DFT results

formula & space group & case & theory & remark & result \\
\hline
PbGe2Si5 & Pmm2 & - & MVS & - & mean electron effective mass 0.27 electron masses \\
orthorhombic Al$_{2}$GaP$_{2}$Sb & Imm2 & - & DFT (PBEsol) & - & hole mass (harmonic mean over directions) 0.234 m_e; shear modulus (Hill average) 39.50 GPa; Young's modulus (Hill average) 100.3 GPa; Poisson's ratio (Hill average) 0.270; Vickers hardness (empirical estimate) 5.965 GPa \\
tetragonal calcium nickel nitride Ca$_{2}$NiN$_{2}$ & I4/mmm & - & PBEsol+SOC & - & computed band gap 0.2 eV \\
monoclinic Zr$_{3}$Ir$_{6}$FeCo$_{2}$ intermetallic & C2/m & - & PBEsol+DMFT & not the ground state & largest lasting moment of a d shell in the paramagnet 1.853 μB; largest instantaneous moment of a d shell 2.345 μB; mass enhancement of the quasiparticles 2.293 \\
tetragonal MgSeO$_{4}$ & I$\bar{4}$ & - & MS0 & - & volume 19 Å³ per atom \\
Ba3SrTa2O9 & P-3m1 & +2% biaxial strain in the (0001) plane & EV93 & - & mean electronic relative permittivity 4.261; long-wavelength refractive index (mean over directions) 2.064; birefringence (extraordinary less ordinary index) -0.060 \\
triclinic CuK$_{4}$P$_{2}$S$_{8}$ & P$\bar{1}$ & - & DFT (PBEsol) & - & formation energy -0.8 eV per atom \\
orthorhombic GaIn$_{4}$BAs$_{6}$ & C222 & - & PET-OMat-S (machine-learned potential) & - & shear modulus (Hill average) 30.25 GPa; Young's modulus (Hill average) 76.81 GPa; Poisson's ratio (Hill average) 0.270; Vickers hardness (empirical estimate) 4.567 GPa; longitudinal speed of sound in a polycrystal 4.229 km/s; transverse speed of sound in a polycrystal 2.375 km/s \\
tetragonal cesium potassium gold chloride Cs$_{2}$K$_{2}$AuCl$_{3}$ & P4/mmm & - & BEEF-vdW & - & volume 42 Å³ per atom \\
LiAgSc2S4 & I-4 & - & PET-MAD-S 1.6 (machine-learned potential) & - & bulk modulus 45 GPa \\
tetragonal V$_{2}$MnIr$_{3}$ intermetallic & P4/mmm & - & HSE06 hybrid DFT & doubtful & volume 14 Å³ per atom \\
monoclinic Ga$_{2}$In$_{2}$SeS$_{3}$ & Pm & - & r2SCAN meta-GGA & - & static dielectric constant 14 \\